DFT results

We ran r2SCAN on PtRhRu2 in P4mm and found that its incompressibility is 304 GPa.
We ran r2SCAN on Sr5O4 in I4/m and found that its incompressibility is 68 GPa.
We ran r2SCAN on GaNSc2Ti in P4/mmm and found that its incompressibility is 128 GPa.
When Au4Cu4Ga in I4/mmm is calculated with r2SCAN, the incompressibility is 147 GPa.
When Ca2PdSn2 in C2/m is calculated with r2SCAN, the incompressibility is 57 GPa.
When YPd3S4 in Pm-3n is calculated with r2SCAN, the incompressibility is 116 GPa.
When Ba2Cu5LaS6 in C2/m is calculated with r2SCAN, the incompressibility is 57 GPa.
When hexagonal GeSb4Te7 in P-3m1 is calculated with r2SCAN+rVV10, the incompressibility is 34 GPa.
When Sc2Pt2InAl3 in Cm is calculated with r2SCAN, the incompressibility is 120 GPa.
We ran r2SCAN on MgNSc3 in Cm and found that its incompressibility is 74 GPa.
We ran r2SCAN+U on MgMnO6V2 in Cm and found that its incompressibility is 132 GPa.
We ran r2SCAN on B2IrLa2N2Ru in P-4m2 and found that its incompressibility is 185 GPa.
We ran r2SCAN+rVV10 on Mg5Sb4Sr in P-3m1 and found that its incompressibility is 45 GPa.
We ran r2SCAN on MnNiPtTa in Pmmm and found that its incompressibility is 213 GPa.
When As3GaHf2 in P-4m2 is calculated with r2SCAN, the incompressibility is 119 GPa.
We ran r2SCAN on FePd2Cu in I4/mmm and found that its incompressibility is 180 GPa.